Ta5V5Ru2 (Pmmm), 1 + 1 superlattice by optB86b-vdW (remark: doubtful: it includes the strain energy of another functional's geometry) -> formation energy -0.13 eV/atom